We ran DFT-PBE on AuInSn₃ (Cc) (under biaxial strain of +1% in the (100) plane) and found that its longest center-to-vertex distance in the Au coordination polyhedron is 2.963 angstrom and its out-of-plane strain ε⊥ for the (100) orientation is -1.369 %.

We ran DFT-PBE on AuIn₄ (Ccce) (under biaxial strain of +0.75% in the (001) plane) and found that its longest center-to-vertex distance in the Au coordination polyhedron is 2.914 angstrom and its out-of-plane strain ε⊥ for the (001) orientation is -0.851 %.

We ran DFT-PBEsol on AuCuSn8 (C222) and found that its longest center-to-vertex distance in the Au coordination polyhedron is 2.895 angstrom.

We ran DFT-PBE on AuCuSn₂ (Pmma) (+1.5% uniaxial strain parallel to [010]) and found that its longest center-to-vertex distance in the Au coordination polyhedron is 2.951 angstrom and its average lateral strain is -0.570 %.

When CuFeCoAu (Pmm2) is calculated with DFT-PBE, the longest center-to-vertex distance in the Au coordination polyhedron is 3.036 angstrom.

When Sc₂Nb₂AuCu (Cm) (under biaxial strain of +0.75% in the (001) plane) is calculated with DFT-PBEsol, the longest center-to-vertex distance in the Au coordination polyhedron is 3.243 angstrom.

When Au₆In₄SnBi (C2/m) (under biaxial strain of -2.4% in the (010) plane) is calculated with DFT-PBE, the longest center-to-vertex distance in the Au coordination polyhedron is 3.156 angstrom and the out-of-plane strain ε⊥ for the (010) orientation is 2.996 %.

When AuScSn₂O₆ (Pmm2) (at a pressure of 5 GPa) is calculated with DFT-PBEsol, the longest center-to-vertex distance in the Au coordination polyhedron is 2.111 angstrom and the change in cell volume is -4.925 %.

When LiAuO (Fddd) (at a pressure of 20 GPa) is calculated with DFT-PBE, the longest center-to-vertex distance in the Au coordination polyhedron is 2.077 angstrom and the change in cell volume is -17.67 %.

We ran DFT-PBEsol on Au₂PdIn₃Sn₆ (Cm) (under biaxial strain of +0.75% in the (100) plane) and found that its longest center-to-vertex distance in the Au coordination polyhedron is 2.967 angstrom and its out-of-plane strain ε⊥ for the (100) orientation is -1.061 %.

We ran DFT-PBEsol on Au₃InBi (P2/m) (under biaxial strain of -2% in the (001) plane) and found that its longest center-to-vertex distance in the Au coordination polyhedron is 3.542 angstrom and its out-of-plane strain ε⊥ for the (001) orientation is 3.242 %.

When Pd₂Au (Cmcm) (at a pressure of 8 GPa) is calculated with DFT-PBEsol, the longest center-to-vertex distance in the Au coordination polyhedron is 2.786 angstrom and the change in cell volume is -3.653 %.

We ran DFT (r2SCAN) on ThAu (Cmcm) (under biaxial strain of +1.5% in the (001) plane) and found that its longest center-to-vertex distance in the Au coordination polyhedron is 3.333 angstrom and its out-of-plane strain ε⊥ for the (001) orientation is -1.812 %.

We ran DFT (r2SCAN) on Au₃Ag₄In₅ (Cm) (under biaxial strain of -2.25% in the (010) plane) and found that its longest center-to-vertex distance in the Au coordination polyhedron is 3.060 angstrom and its out-of-plane strain ε⊥ for the (010) orientation is 2.406 %.